Benchmark for magnetite (Fe3O4)

Poisson's ratio
- calculated, vdW-DF2: 0.35
- calculated, revPBE: 0.354
- calculated, DFT-PBE: 0.355
- calculated, rVV10: 0.359
- calculated, DFT (LDA): 0.348
- calculated, BEEF-vdW: 0.354
- calculated, RPBE: 0.354
- calculated, DFT-PBEsol: 0.362
- calculated, BLYP: 0.342
- calculated, AM05: 0.355
- measured: 0.26 (magnetite, isotropic polycrystalline average)
- measured: 0.27
- measured: 0.263 (cubic, 293 K, polycrystal average from single-crystal data)

Density
- calculated, DFT-r2SCAN: 5.28 g/cm³
- calculated, DFT-HSE06: 5.16 g/cm³
- calculated, DFT-PBE: 5.206 g/cm³
- calculated, DFT-PBEsol: 5.43 g/cm³
- measured: 5.197 g/cm³ (inverse spinel)

Formation energy
- calculated, r2SCANh: -1.768 eV/atom
- calculated, DFT-PBEsol: -1.316 eV/atom
- calculated, DFT-HSE06: -1.729 eV/atom
- calculated, r2SCAN+rVV10: -1.677 eV/atom
- calculated, r2SCAN+D4: -1.694 eV/atom
- calculated, DFT (LDA): -1.394 eV/atom
- calculated, optB88-vdW: -1.489 eV/atom
- calculated, vdW-DF-cx: -1.349 eV/atom
- calculated, revPBE: -1.154 eV/atom
- calculated, DFT-r2SCAN: -1.639 eV/atom
- calculated, DFT-PBE: -1.28 eV/atom
- calculated, BEEF-vdW: -1.319 eV/atom
- calculated, PBE0: -1.737 eV/atom
- calculated, PBE+U: -1.645 eV/atom
- measured: -267 kcal/mol, or -1.65 eV/atom (formation enthalpy, spinel, 298 K)
- measured: -1120.5 kJ/mol, or -1.659 eV/atom (formation enthalpy, cubic, 298 K)
- measured: -1118.4 kJ/mol, or -1.6559 eV/atom (formation enthalpy, magnetite, 298.15 K)